Computed values

Si dangling bond back-bonded to three O atoms near the Si(001)/SiO2 interface, model 2, 2.6 Å into the amorphous SiO2 from interface 1, total charge 0, reaction: Si• + H2 → Si-H + H
functional: HISS
remark: one path at one site in one model; the reactants have a lower arrangement; the same calculation in HSE06 missed its lab check
Ea,fwd: 0.46 eV

C dangling bond back-bonded to three Si atoms near the interface of SiO2 on the polar (0001) and (000-1) faces of 4H-SiC, 0.8 Å into the 4H-SiC from interface 2, the C face, (000-1), of 4H-SiC against SiO2, total charge 0, reaction: C-F + H2O → C-OH + HF
functional: r2SCAN
remark: one path at one site in one model; an end point may not be fully relaxed; the reactants have a lower arrangement; not checked against measurements
Ea,fwd: 3.76 eV
EFS − EIS: -0.08 eV

vacant O site near the boundary between non-crystalline SiO2 and non-crystalline InGaZnO4 (model 2), 1.8 Å into the amorphous SiO2 from interface 1, total charge 0, reaction: Si-Si + H2O → Si-OH + H-Si
functional: r2SCAN
remark: one path at one site in one model; the bonds that change differ from those named; may include a change elsewhere in the stack; more than one step, with one saddle converged; not checked against measurements
Ea,fwd: 0.40 eV
reverse energy barrier: 2.67 eV

ordinary Si-Si bond close to the interface of SiO2 with Si0.75Ge0.25(001) coherently strained to Si, 1.6 Å into the Si0.75Ge0.25 from interface 1, total charge 0, reaction: Si-Si + HCl → Si-Cl + H-Si
functional: r2SCAN
remark: one path at one site in one model; more than one step, with one saddle converged; not checked against measurements
Ea,fwd: 1.38 eV
reverse energy barrier: 0.91 eV